First-principles data

According to DFT-PBEsol, K2SrC2O6 (R-3m) (remark: without LO-TO splitting) has a top zone-centre optical mode of 1415 cm⁻¹.
According to MACE-MPA-0 (machine-learned potential), Pt3Cd3In2 (Pmm2) (remark: without LO-TO splitting) has a top zone-centre optical mode of 174 cm⁻¹.
According to DFT-PBEsol, Cd4SSe2Te (P3m1) (-2% (0001) biaxial strain) (remark: without LO-TO splitting) has a top zone-centre optical mode of 276 cm⁻¹.
According to DFT (r2SCAN), ThCr2Si2-type LaPd2As2 (+2% (001) biaxial strain) (remark: without LO-TO splitting) has a top zone-centre optical mode of 230 cm⁻¹.
At the DFT-PBE level, ordered Zr0.5Hf0.5O2 (P2/c) (in the unit cell of ZrTiO4) (remark: without LO-TO splitting) shows a top zone-centre optical mode of 880 cm⁻¹.
At the rev-vdW-DF2 level, ordered W0.5Mo0.5Te2 (P-6m2) (-1.5% (0001) biaxial strain) (remark: without LO-TO splitting) shows a top zone-centre optical mode of 285 cm⁻¹.
At the MACE-MPA-0 (machine-learned potential) level, lutetium orthotantalate (LuTaO4) (P-4m2) (remark: without LO-TO splitting) shows a top zone-centre optical mode of 657 cm⁻¹.
According to MACE-MPA-0 (machine-learned potential), BaSrZr2O6 (Fm-3m) (remark: without LO-TO splitting) has a top zone-centre optical mode of 780 cm⁻¹.
At the r2SCAN+D3(BJ) level, Sn2GeSe6 (P-31m) (+1.2% (0001) biaxial strain) (remark: without LO-TO splitting) shows a top zone-centre optical mode of 262 cm⁻¹.
At the PET-MAD-S 1.6+D3(BJ) (machine-learned potential) level, Ca2CdSnF8 (P4mm) (remark: without LO-TO splitting) shows a top zone-centre optical mode of 495 cm⁻¹.
According to PET-MAD-S 1.6 (machine-learned potential), CdMg4S3Se2 (R3m) (remark: without LO-TO splitting) has a top zone-centre optical mode of 388 cm⁻¹.
According to SevenNet-l3i5 (machine-learned potential), TiMo2NbCo8 (P3m1) (remark: without LO-TO splitting) has a top zone-centre optical mode of 387 cm⁻¹.
According to DFT-PBEsol, CdSiMoO6 (P312) (+3.6% axial strain along [1-100] at fixed cross-section) (remark: without LO-TO splitting) has a top zone-centre optical mode of 758 cm⁻¹.
According to DFT-PBEsol, sinoite (disilicon dinitride oxide) (-3% (001) biaxial strain, out-of-plane dimension fixed) (remark: without LO-TO splitting) has a top zone-centre optical mode of 1076 cm⁻¹.
According to DFT-PBE, GeSnO3 (Amm2) (remark: without LO-TO splitting) has a top zone-centre optical mode of 658 cm⁻¹.
According to PET-OMat-S (machine-learned potential), Ru2GeSi (P21/m) (remark: without LO-TO splitting) has a top zone-centre optical mode of 384 cm⁻¹.
According to SevenNet-l3i5 (machine-learned potential), WTaGeSi3 (P4mm) (remark: without LO-TO splitting) has a top zone-centre optical mode of 429 cm⁻¹.
At the PET-MAD-S 1.6 (machine-learned potential) level, PbHg3Zn2S6 (P3m1) (remark: without LO-TO splitting) shows a top zone-centre optical mode of 322 cm⁻¹.
According to SevenNet-0 (machine-learned potential), V3Fe (Fm-3m) (in the unit cell of V3Mo) (remark: without LO-TO splitting) has a top zone-centre optical mode of 171 cm⁻¹.
According to DFT-PBEsol, Hg2Cd2O3Se (P4/mmm) (remark: without LO-TO splitting) has a top zone-centre optical mode of 548 cm⁻¹.
According to MACE-MPA-0 (machine-learned potential), Ba2SrZr3O9 (P-3m1) (remark: without LO-TO splitting) has a top zone-centre optical mode of 762 cm⁻¹.
According to MACE-MPA-0 (machine-learned potential), gamma-vanadium dihydride (Fm-3m) (remark: without LO-TO splitting) has a top zone-centre optical mode of 1332 cm⁻¹.
According to DFT (LDA), diamond (carbon) (-2% uniaxial strain parallel to [001]) (remark: without LO-TO splitting) has a top zone-centre optical mode of 1354 cm⁻¹. In experiments on unstrained C (diamond, Fd-3m), the highest zone-centre phonon is 1332 cm⁻¹ (single crystal, Raman).
According to DFT-PBEsol, cubic columbium carbide (remark: without LO-TO splitting) has a top zone-centre optical mode of 543 cm⁻¹. Experiment gives it a zone-centre TO phonon of 17 THz, or 567 cm⁻¹ (zone-centre optical mode, TO and LO not distinguished).
At the PBE+D3(BJ) level, CdI2-type magnesium dibromide (P-3m1) (+1% (0001) biaxial strain) (remark: without LO-TO splitting) shows a top zone-centre optical mode of 296 cm⁻¹.
According to DFT-PBE, Ba2SnTiO6 (P4/mmm) (remark: without LO-TO splitting) has a top zone-centre optical mode of 683 cm⁻¹.
According to DFT-PBE, GaAl3P2As2 (Pm) (remark: without LO-TO splitting) has a top zone-centre optical mode of 421 cm⁻¹.
According to DFT-PBEsol, CrFe2Al (Fm-3m) (remark: without LO-TO splitting) has a top zone-centre optical mode of 394 cm⁻¹.
At the DFT (LDA) level, CdHgTe2 (P3m1) (-3% uniaxial strain along [11-20]) (remark: without LO-TO splitting) shows a top zone-centre optical mode of 155 cm⁻¹.
At the GFN1-xTB (tight binding) level, In3PAs2 (Imm2) (remark: without LO-TO splitting) shows a top zone-centre optical mode of 326 cm⁻¹.
According to PET-OMAD-S (machine-learned potential), PbSnSe2 (R-3m) (remark: without LO-TO splitting) has a top zone-centre optical mode of 137 cm⁻¹.
At the DFT-PBEsol level, Cs2LiBiBr6 (Fm-3m) (-1% uniaxial strain parallel to [111]) (remark: without LO-TO splitting) shows a top zone-centre optical mode of 209 cm⁻¹.